First-principles data

We ran GGA-PBE on CoNiSi4 (space group R-3m) and found that its unit-cell edge length a is 3.805 Å and its unit-cell edge length c is 37.40 Å. When substitutional Pb on the Al site (site 2 of 2) in In3Al2NAs4 (space group Cm) (1 in 6) is calculated with GGA-PBEsol, the unit-cell edge length a is 7.044 Å, the lattice constant b is 4.065 Å, the unit-cell edge length c is 16.89 Å, the mean dopant–neighbour distance over the 4 closest atoms is 2.726 Å and the relative variation of the volume per atom is 2.596 %. When Mo2SSe3 (space group P3m1) is calculated with PBE+D3(BJ), the unit-cell edge length a is 3.244 Å and the unit-cell edge length c is 12.57 Å. When CuInSSe (space group P3m1) is calculated with GGA-PBE, the unit-cell edge length a is 4.057 Å and the unit-cell edge length c is 6.632 Å. When GaAlNAs (space group P2221) is calculated with GGA-PBE, the unit-cell edge length a is 5.063 Å, the lattice constant b is 5.127 Å, the unit-cell edge length c is 5.101 Å, the theoretical density is 4.656 g/cm³, the mean NN distance is 2.116 Å and the mean separation ⟨d⟩ between arsenic and its 4 closest neighbors is 2.395 Å. We ran GGA-PBE on TbN (space group Fm-3m) and found that its unit-cell edge length a is 4.908 Å, its theoretical density is 9.717 g/cm³, its mean NN distance is 2.454 Å and its shortest interatomic contact is 2.454 Å. Experiment gives it a = 4.92 Å and a density of 9.55 g/cm³ (cubic, 298 K). When Sn3GeO8 (space group Pmmm) is calculated with GGA-PBEsol, the unit-cell edge length a is 3.145 Å, the lattice constant b is 6.609 Å and the unit-cell edge length c is 6.675 Å. We ran rev-vdW-DF2 on SnSi2C3 (space group Imm2) and found that its unit-cell edge length a is 2.810 Å, its lattice constant b is 3.135 Å, its unit-cell edge length c is 19.45 Å, its theoretical density is 4.088 g/cm³, its mean NN distance is 1.836 Å and its average spacing between neighboring layers is 9.724 Å. When substitutional Sb on the Sn site in SnPtTe4 (space group P2/m) (1 in 4) is calculated with PBE+D3(BJ), the unit-cell edge length a is 5.383 Å, the lattice constant b is 4.135 Å, the unit-cell edge length c is 7.292 Å, the mean dopant–neighbour distance over the 6 closest atoms is 3.003 Å and the relative variation of the volume per atom is 0.202 %. When Si substituting for Sb in In4P2AsSb (space group P-42m) (1 in 4) is calculated with r²SCAN, the unit-cell edge length a is 6.080 Å, the unit-cell edge length c is 6.098 Å, the mean dopant–neighbour distance over the 4 closest atoms is 2.551 Å and the relative variation of the volume per atom is -1.627 %. When CdZn2Te3 (space group P3m1) is calculated with r²SCAN, the unit-cell edge length a is 4.420 Å and the unit-cell edge length c is 10.91 Å. We ran r²SCAN on substitutional Al on the Ca site in CaMgF4 (space group I41md) (1 in 4) and found that its unit-cell edge length a is 6.783 Å, its unit-cell edge length c is 6.699 Å, its mean dopant–neighbour distance over the 6 closest atoms is 1.841 Å and its relative variation of the volume per atom is -3.121 %. When substitutional Sb on the Bi site in Li3Bi (lithium bismuthide) (space group P63/mmc) (1 in 6) is calculated with GGA-PBEsol, the unit-cell edge length a is 4.745 Å, the unit-cell edge length c is 8.435 Å, the mean dopant–neighbour distance over the 11 closest atoms is 2.910 Å and the relative variation of the volume per atom is -1.157 %. We ran GGA-PBE on substitutional Nb on the Hf site (site 2 of 2) in Hf2TiVO8 (space group Pm) (1 in 4) and found that its unit-cell edge length a is 6.286 Å, its lattice constant b is 3.936 Å, its unit-cell edge length c is 9.000 Å, its mean dopant–neighbour distance over the 5 closest atoms is 1.946 Å and its relative variation of the volume per atom is -0.125 %. When CdZn4S5 (space group Cm) is calculated with GGA-PBEsol, the unit-cell edge length a is 6.655 Å, the lattice constant b is 3.843 Å and the unit-cell edge length c is 16.01 Å. When Sb substituting for S (site 1 of 2) in Sn3S2Se4 (space group Cm) (1 in 6) is calculated with PBE+D3(BJ), the unit-cell edge length a is 13.20 Å, the lattice constant b is 3.842 Å, the unit-cell edge length c is 8.787 Å, the mean dopant–neighbour distance over the 3 closest atoms is 2.926 Å and the relative variation of the volume per atom is -0.523 %.